Simulation summary

AsSbSeTe2, sheet
functional: PBE
ΔH_f: -0.11 eV atom⁻¹

Ga2Al3P4As in R3m
functional: PBE
ΔH_f: -0.52 eV atom⁻¹

Ga3Ni3P4Cl4 in Imm2, orthorhombic
functional: r2SCAN+rVV10
remark: doubtful: it includes the strain energy of another functional's geometry
ΔH_f: -0.49 eV atom⁻¹

In5BN6 in P31m, trigonal
functional: PET-OMat-S+D3(BJ) (machine-learned potential)
ΔH_f: -0.11 eV atom⁻¹